Simulation summary

[r2SCAN meta-GGA] scandium disilicide (Cmcm): shear modulus = 74 GPa, Young's modulus = 175 GPa
[r2SCAN+rVV10] K2Hf6P3Te6 (P-31m): shear modulus = 28 GPa, Young's modulus = 72 GPa
[r2SCAN meta-GGA] Co15Ge4Si26 (C2/m): shear modulus = 73 GPa, Young's modulus = 195 GPa
[r2SCAN meta-GGA] NaCaOF (P4/mmm): shear modulus = 58 GPa, Young's modulus = 142 GPa
[DFT (PBEsol)] RbCu5Au4Ge4 (I4/mcm): shear modulus = 34 GPa, Young's modulus = 91 GPa
[r2SCAN meta-GGA] Re6GaAs13 (R3m): shear modulus = 120 GPa, Young's modulus = 294 GPa
[r2SCAN+rVV10] C3HB2N2 (P-3m1): shear modulus = 102 GPa, Young's modulus = 247 GPa
[r2SCAN+U+rVV10] Pb2Mn5O12 (P-1): shear modulus = 37 GPa, Young's modulus = 94 GPa